| compound | space group | case | functional | remark | result |
|---|---|---|---|---|---|
| In2AlBSb4 | Cm | (010) surface, 4.3 Å film | HSE06 | - | ionization potential (IP) 5.4 eV |
| tetragonal Sr3Mg4La intermetallic | P4/mmm | - | OFR2 | - | DOS near E_F (about ±0.4 eV) 0.975 states/eV per atom |
| orthorhombic calcium magnesium antimonide (CaMgSb2) | Pmmn | - | PET-OMAD-S (machine-learned potential) | - | heat of formation -0.7 eV per atom |
| orthorhombic ordered In0.8Al0.2Sb | F222 | Si at the In position (site 2 of 2), 1 in 12 | LDA | doubtful: it includes the strain energy of another functional's geometry | ΔE_sub 1.3 eV |